* La$_4$MnOS$_6$ (P6$_3$mc), N at the O position (N$_\text{O}$), 1/4 substitution: r²SCAN (remark: not the ground state) substitutional energy 5.05 eV
* D019 Fe3Ge (P63/mmc), Cu substituting for Ge, 1 in 6: GGA-PBEsol substitutional energy 0.85 eV
* Ag$_2$MgS$_4$Ti (I$\bar{4}$), Br at the S position (Br$_\text{S}$), 1/16 substitution: LDA (remark: doubtful: it includes the strain energy of another functional's geometry) substitutional energy 0.59 eV
* Hg4S3Se (P3m1), Te substituting for Se (site 2 of 2), 1 in 6: r2SCAN+D3(BJ) substitutional energy 0.31 eV
* AsCa$_2$CdSb (Cmc2$_1$), Bi at the Cd position (Bi$_\text{Cd}$), 1/6 substitution: GGA-PBEsol substitutional energy 1.80 eV
* Si$_{13}$Sn (Imm2), B at the Si position (B$_\text{Si}$) (site 1 of 7), 1/26 substitution: PET-OMat-S (machine-learned potential) substitutional energy 0.60 eV
* Y3Ir2Ga9 (C2/m), Si substituting for Ga (8-fold site), 1 in 18: GGA-PBEsol substitutional energy 0.09 eV
* Al$_2$As$_3$In (P1), P at the As position (P$_\text{As}$) (site 6 of 6), 1/12 substitution: GGA-PBEsol substitutional energy -0.17 eV
* RuIr3 (P63/mmc), Mn substituting for Ru, 1 in 6: r2SCAN+rVV10 substitutional energy -1.08 eV
* B$_2$LaNRh$_2$ (I4/mmm), S at the N position (S$_\text{N}$), 1/5 substitution: GGA-PBEsol substitutional energy 1.06 eV
* Al$_3$CuGa$_4$La$_2$ (C222), Sn at the Ga position (Sn$_\text{Ga}$) (site 2 of 3), 1/12 substitution: GGA-PBEsol substitutional energy 0.75 eV
* MgMoN$_2$ (P6$_3$/mmc), Sr at the Mg position (Sr$_\text{Mg}$), 1/8 substitution: PET-OMAD-S (machine-learned potential) substitutional energy 2.26 eV